[PBEsol on HSE06 geometries] 4H-SiC, substitutional vanadium on the Si site, 4H polytype, charge 0, spin 1/2, on the quasi-cubic site of Si, about Cs symmetry, nucleus: Si with 4 C at 1.87 to 1.90 Å, 3.07 Å from the atom with the most spin, mean of 2 alike (remark: a mean over unlike nuclei or directions; not a gapped ground state in this method): spin-up minus spin-down electron count in the atom's Voronoi cell = 0.007 electrons